Computed values

Crystal & Symmetry & Case & Functional & Remark & Result \\
\hline
gaseous SnHF & - & name: fluorohydridotin & ωB97X-D3(BJ) & - & Sn partial atomic charge (Hirshfeld) 0.47 e; H partial atomic charge (Hirshfeld) -0.14 e; F partial atomic charge (Hirshfeld) -0.33 e \\
beta-silicon nitride & - & Si-site Bi, net spin 1 μB at charge 0 and 0 μB at charge -1, in a metastable form at charge 0 & HSE & it has rearranged away from the named sites; one charge is never the lowest (negative U); such energies were too low in their lab check & vertical emission energy for recombination of a conduction band electron with the defect in charge state 0 3.08 eV; vertical optical ionization energy, electron to the conduction band, initial charge state -1 4.91 eV; vertical photoluminescence energy for hole capture at charge -1 0.86 eV; vertical optical transition energy for hole ionization at q = 0 2.69 eV \\
wurtzite AlN & P63mc & Br on N's site, charge +2 & r²SCAN & - & smallest eigenvalue of the on-site force-constant matrix of Br 12.3 eV/Å²; middle eigenvalue of the on-site force-constant matrix of Br 14.2 eV/Å²; largest eigenvalue of the on-site force-constant matrix of Br 14.2 eV/Å² \\
Cl-covered Ta(110) (4.9 Cl atoms per nm² on the terrace) & - & etch step *TaCl4 + *Cl → TaCl5(g) (the Ta is an adatom, and takes Cl from the terrace), 1.23 nm² cell & RPBE//r²SCAN+rVV10 & not checked against measurements & reaction energy to the separated products 2.26 eV \\
the gas-phase dissociative electron attachment e⁻ + Si(O)MeCl → Si(O)Me + Cl⁻ & - & - & B2GP-PLYP-D3(BJ)//ωB97X-D3(BJ) & not checked against measurements & thermochemical reaction threshold ΔE(0 K) 0.99 eV \\
the reaction HCO* → CO* + H* on Si-terminated C49-TiSi2(021) (axes a < c < b) & - & - & r²SCAN+rVV10//rev-vdW-DF2 & the same calculation in rev-vdW-DF2 missed its lab check & activation energy (Ea) relative to the adsorbed reactant state 0.99 eV \\
B4 zinc oxide & - & O-site N next to a vacant O site, charge +1 & r²SCAN & - & Bader effective charge of an individual O atom at a distance of 4.0 Å from the defect center -1.27 e; average net Bader charge of 2 oxygen atoms at a distance of 4.3 Å from the defect centre -1.26 e; Bader effective charge of an individual Zn atom at a distance of 4.6 Å from the defect center 1.28 e; average net Bader charge of 2 oxygen atoms at a distance of 4.6 Å from the defect centre -1.26 e \\
gaseous Cu(hfac) & - & name: (hexafluoroacetylacetonato)copper & PBE0-D3(BJ)//ωB97X-D3(BJ) & not checked against measurements & EA_v 0.99 eV; adiabatic electron affinity EA_ad 1.56 eV; negative-ion vertical detachment energy 1.95 eV \\
amorphous In-Ga-Zn oxide (In:Ga:Zn = 1:2:1) & - & O atom (bonded to 2 Ga and 1 Zn at 1.85 to 2.00 Å), defect-free, quenched sample 2 & LAK on r²SCAN geometries & such values missed their lab check; a learned potential made the glass & ¹⁷O quadrupolar coupling constant C_Q 5.87 MHz \\
the gas-phase dissociation SnH3Ph → SnH2Ph + H & - & - & B2GP-PLYP-D3(BJ)//ωB97X-D3(BJ) & not checked against measurements & bond dissociation energy at 0 K 3.11 eV \\
GaN (wurtzite), Li content 12.5% and Hf content 25% of cation sites & - & stress-free, one quasi-random Ga30Hf12Li6N48 cell, single domain & HSE & not checked against measurements & 33 component of the piezoelectric stress tensor e 2.69 C m⁻²; 31 component of the piezoelectric stress tensor e -0.48 C m⁻²; 15 component of the piezoelectric stress tensor e -0.17 C m⁻²; clamped-film piezoelectric coefficient e31,f -2.30 C m⁻² \\
transition state of the gas-phase oxidative addition Mo(CH2CHCH2)Cp(CO) + CH3OH → MoH(CH2CHCH2)(CH3O)Cp(CO) & - & singlet path & ωB97X-D3(BJ) & - & O-H distance (breaking bond) 1.49 Å; Mayer bond order (MBO) of the O–H bond being broken 0.21; distance between the Mo and O atoms of the bond being made 2.17 Å; Mayer bond order of the forming Mo-O bond 0.55; distance between the Mo and H atoms of the bond being made 1.68 Å; Mayer bond order of the forming Mo-H bond 0.58 \\
the gas-phase reaction VO(OiPr)3 + HF → VOF(OiPr)2 + iPrOH & - & - & CCSD(T)//PBE0-D3(BJ) & not checked against measurements & enthalpy of reaction at 298 K -4.9 kJ/mol \\
amorphous Ga-Zn oxide (Ga:Zn = 1:1) & - & Ga atom (neighbours O at 1.83, 1.83, 1.86 and 1.87 Å; nearest metal Zn at 3.12 Å; 4.72 Å from the defect) at an O vacancy (charge +1; the missing O was bonded to 2 Ga and 2 Zn; nearest metals Ga at 1.9 Å, Zn at 1.9 Å, Zn at 2.5 Å, Zn at 3.0 Å and Ga at 3.1 Å) & HSE06 on r²SCAN geometries & a learned potential made the glass; this form is never the stable one in HSE06 & s contribution to the local spin moment in the PAW sphere 0.007 electrons; p spin population ρp inside the atom's PAW sphere 0.007 electrons; nd↑ − nd↓ in the atom's PAW sphere 0.001 electrons \\
the gas-phase dissociative electron attachment e⁻ + Mg(vinyl)Cl → Mg(vinyl) + Cl⁻ & - & - & ωB97M-V//ωB97X-D3(BJ) & not checked against measurements & thermochemical reaction threshold ΔE(0 K) 1.37 eV \\
gaseous GaEtCl & - & name: chloro(ethyl)gallium & binary-encounter-Bethe (BEB) theory on Hartree-Fock orbitals with an ωB97M-V threshold & not checked against measurements & total electron impact ionisation cross-section at 50 eV 11.3 Å²; total electron impact ionisation cross-section at 70 eV 11.9 Å²; total electron impact ionisation cross-section at 100 eV 11.5 Å²; total electron impact ionisation cross-section at 200 eV 9.06 Å²; total electron impact ionisation cross-section at 500 eV 5.42 Å²; total electron impact ionisation cross-section at 1000 eV 3.35 Å² \\
gas-phase dissociative ionization e⁻ + GaMeCl2 → GaMeCl⁺ + Cl + 2 e⁻ & - & - & PBE0-D3(BJ)//ωB97X-D3(BJ) & not checked against measurements & thermochemical reaction threshold ΔE(0 K) 11.32 eV \\
the gas-phase dissociation AlHFCl → AlFCl + H & - & - & r²SCAN-D4//ωB97X-D3(BJ) & not checked against measurements & bond dissociation energy at 0 K 3.42 eV \\
reaction Hf(Cp)* → Hf(cyclo[CCHCHCHCH])* + H* on Si-terminated HfSi(210) (axes b < c < a) & - & - & rev-vdW-DF2 & this method puts whole depositions too far uphill & reaction energy relative to isolated adsorbed species, without coadsorbate interactions 0.33 eV \\
wurtzite GaN & P63mc & As on N's site, neutral, 1e20 defects/cm³, averaged over directions & r²SCAN + T-matrix and Boltzmann transport & this method missed its lab check & lattice thermal conductivity suppression (1 − κL/κL,0) at 300 K 48 %; increase in inverse thermal conductivity at 300 K 3.8 m K/kW \\
4H-silicon carbide & - & Cl interstitial & HSE & a lower state may be missing; this method missed its lab check & upper limit of the stable charge-state range 1 e; lowest stable net charge -1 e \\
I2 stacking fault on (0001) in a random wurtzite Ga0.75Al0.25N alloy & - & without segregation & r²SCAN & this method missed its lab check & planar fault energy 70.1 mJ/m² \\
clean (0001) facet of Ru & - & reaction HfCp(NMe2)3 → C11H22HfN3* + H* (by C-H scission; HfCp(NMe2)3 = (cyclopentadienyl)tris(dimethylamido)hafnium) at a full inhibitor layer of bis(dimethylamino)dimethylsilane (bound by SiMe2(NMe2)2 → SiC6H17N2* + ½ H2; 1.9 per nm²), 1.57 nm² cell & optB88-vdW//r²SCAN+rVV10 & not checked against measurements; the inhibitors move aside, over an unknown barrier & final-state energy with products adsorbed, relative to reactants at infinite separation -0.27 eV \\
MeCHO adsorbed on α-cristobalite SiO2(101) with 4.9 single silanols per nm² & - & coverage 0.61 per nm², intact & r²SCAN+rVV10 & this method missed its lab check; at best metastable, as a reacted form is lower in r2SCAN+rVV10 & energy of adsorption, negative when adsorption is favorable -0.74 eV \\
clean (110) facet of W & - & reaction [S]* + Mo(CO)6 → [S]Mo(CO)5* + CO at a full inhibitor layer of benzenethiol (bound by PhSH → C6H5* + S* + ½ H2; 2.0 per nm²), 1.48 nm² cell, gas at 10 Pa & transition-state theory on r²SCAN+rVV10 & not checked against measurements; from a constrained structure, not a true saddle; with estimated vibrations & Arrhenius activation energy for reaction from the adsorbed state (250 °C) 0.29 eV; log10 of the attempt frequency for reaction from the adsorbed state in s⁻¹ at 250 °C 13.1; log10[k(250 °C)/s⁻¹] for the adsorbed precursor state reacting 10.3; base-10 logarithm of the reverse rate coefficient in s⁻¹ at 250 °C 1.7; log10 of the fraction of impinging molecules that react at 250 °C -4.6 \\
cyclo[CH(O)CHCH2CH2CHCH](ads) + O(ads) → cyclo[CH(O)CHCH2CHCHCH](ads) + OH(ads) on Ir(211) & - & - & optB88-vdW//rev-vdW-DF2 & the same calculation in rev-vdW-DF2 missed its lab check & activation energy relative to the separately adsorbed reactants 1.50 eV \\
amorphous In-Ga-Zn oxide (In:Ga:Zn = 3:1:2) & - & O atom (bonded to 4 In; 2.66 Å from the defect) at interstitial H (charge -1; as a hydroxyl; nearest metals In at 2.3 Å, In at 2.4 Å, In at 2.4 Å, In at 2.8 Å and In at 2.9 Å) & r²SCAN & such values missed their lab check; a learned potential made the glass; it may ionize in a larger cell; metals trap two of the electrons, and in HSE06 such forms are almost never as stable as charge +1 & ¹⁷O quadrupolar coupling constant C_Q -2.70 MHz; electric field gradient asymmetry parameter 0.63 \\
2H-MoS2 & P63/mmc & Ba on Mo's site & r²SCAN+rVV10 & the spin is unsure & no. of unpaired electrons for defect charge +1 1; no. of unpaired electrons for defect charge -2 2; Ba site-projected magnetic moment inside the PAW augmentation sphere, defect charge +1 0.01 μ_B; Ba site-projected magnetic moment inside the PAW augmentation sphere, defect charge -2 0.05 μ_B \\
the gas-phase ion-pair formation e⁻ + CH3Cl → CH3⁺ + Cl⁻ + e⁻ & - & - & CCSD(T)//ωB97X-D3(BJ) & not checked against measurements & thermochemical reaction threshold ΔE(0 K) 9.78 eV \\
low-density a-InGaZnO4 (ρ = 5.53 g/cm³) & - & Ga atom (bonded to 4 O; 2.80 Å from the defect) at interstitial H (charge +1; as a hydroxyl; nearest metals In at 2.6 Å, In at 2.6 Å, In at 2.7 Å, Ga at 2.8 Å and Ga at 2.8 Å) & r²SCAN & not checked against measurements; a learned potential made the glass; includes a lasting rearrangement of the glass; without the cell's charged background, about 0.2 eV higher per unit of positive charge; with the core hole its sign may differ & initial-state Ga 1s core-level binding energy shift relative to the Ga average in the defect-free film 0.06 eV; Ga 1s binding energy shift in the initial-state approximation, relative to the same atom without the defect -0.23 eV \\
beta1-InMg3 & - & r2SCAN structure & GGA-PBEsol & - & average Fermi velocity 9.43 ×10⁵ m/s \\
orthorhombic MoZrGe & Pnma & r2SCAN structure, axes b < a < c & HSE & - & ballistic conductance per unit area across the (111) plane 0.272 ×10¹⁵ S/m² \\